mTASK run on ordered Sn₀.₅Ge₀.₅Te, 2D sheet, bilayer, one layer rotated by 180°, Sn directly above Ge finished: near-Fermi-level density of states (DOS, window half-width ≈ 0.2 eV) = 0.164 states/eV per atom
PBEsol run on Zr8Rh2FeNi (space group P422), 1 + 1 superlattice finished: near-Fermi-level density of states (DOS, window half-width ≈ 0.4 eV) = 1.278 states/eV per atom
r²SCAN+rVV10 run on V-Mo-Ni compound VMoNi₄ (space group Pmmm), 1/1 superlattice finished: mean atomic volume = 11.5 A^3/atom
HSE06 run on La-Mg-Ag-Pb compound La₄MgAgPb₂ (space group P4/mmm), 3/3 superlattice finished: near-Fermi-level density of states (DOS, window half-width ≈ 0.4 eV) = 0.673 states/eV per atom
r2SCAN run on Co-Cu-Pd compound Co₂Cu₃Pd₃ (space group Pmmm), 1/1 superlattice finished: mean atomic volume = 13.0 A^3/atom
MS0 run on A15 RhCr₃ (space group Pm-3n) finished: near-Fermi-level density of states (DOS, window half-width ≈ 0.4 eV) = 1.303 states/eV per atom
r2SCAN run on cubic barium zirconate (space group Pm-3m) finished: ΔHf = -3.65 eV atom⁻¹; vs experimental value: formation enthalpy -1779.5 kJ/mol, or -3.6886 eV/atom (298 K)
PET-MAD-S 1.6 (machine-learned potential) run on BSiGeAs (space group P-4), 2 + 2 superlattice finished: ΔHf = -0.01 eV atom⁻¹
r2SCAN run on ordered Ta₂.₅Nb₂.₅Ru (space group P2/m), 1/1 superlattice finished: theoretical density = 12.68 g/cm³, mean distance to the closest neighbouring atom = 2.784 Å, unit-cell edge length a = 6.492 Å, cell length b = 3.248 Å, unit-cell parameter c = 10.26 Å, interaxial angle β in the conventional cell = 107.9 deg
r²SCAN+rVV10 run on MgMnW2O8 (space group P2), 1 + 1 superlattice (remark: not the ground state) finished: mean atomic volume = 11.0 A^3/atom
r2SCAN run on potassium ruthenium oxide KRuO₃ (space group Pm-3m) finished: ΔHf = -1.35 eV atom⁻¹
PBEsol run on Mo-Ir-Co compound Mo₂IrCo (space group I4/mmm) finished: Debye temperature from elastic wave velocities = 470.2 K
PET-OMAD-S (machine-learned potential) run on Hf3Zr3CN (space group P3), 1 + 1 superlattice finished: K0 = 127 GPa
LDA run on InSb₂Te₄, 2D sheet, parallel bilayer, Te-on-Sb stacking finished: WF = 4.61 eV
LDA run on InAuGeSe₂S₂ (space group C2), 1/1 superlattice (remark: doubtful: it includes the strain energy of another functional's geometry) finished: ΔHf = -0.34 eV atom⁻¹
HSE06 run on PbSnCa₂AsP (space group P4mm), 1/1 superlattice finished: ΔHf = -0.75 eV atom⁻¹
mBEEF run on Pd2B (space group Pnnm) finished: near-Fermi-level density of states (DOS, window half-width ≈ 0.4 eV) = 0.254 states/eV per atom
PET-OMat-S+D3(BJ) (machine-learned potential) run on MoCa₂SeO₈ (space group I-4), 1/1 superlattice finished: Debye temperature from elastic wave velocities = 454.6 K
PET-OMat-S (machine-learned potential) run on TiNbPt2Si2 (space group P21/c), 2 + 2 superlattice finished: ΔHf = -0.92 eV atom⁻¹
PBEsol run on Y-Lu compound YLu (space group P-3m1), 2/2 superlattice finished: mean atomic volume = 29.4 A^3/atom
AM05 run on AgCO₃ (space group R-3c) finished: near-Fermi-level density of states (DOS, window half-width ≈ 0.4 eV) = 0.477 states/eV per atom
r²SCAN+rVV10 run on tin lead oxide SnPbO₂ (space group Pm), 1/1 superlattice finished: calculated band gap Eg = 1.82 eV
r2SCAN run on Ni-Pt-Au-Zn compound NiPtAuZn (space group P4/mmm), 1/1 superlattice finished: theoretical density = 15.11 g/cm³, mean distance to the closest neighbouring atom = 2.656 Å, unit-cell edge length a = 3.950 Å, unit-cell parameter c = 7.271 Å, mean Au–neighbor distance (12 nearest neighbors) = 2.754 Å, mean Pt–neighbor distance (12 nearest neighbors) = 2.688 Å
PBEsol run on Ag-Ru-Rh-Co compound AgRuRh₂Co₂ (space group Pm), 2/2 superlattice finished: near-Fermi-level density of states (DOS, window half-width ≈ 0.4 eV) = 1.308 states/eV per atom, spin polarisation of the electronic states near the Fermi level = -13.72 %, maximum site-projected spin moment = 1.700 μB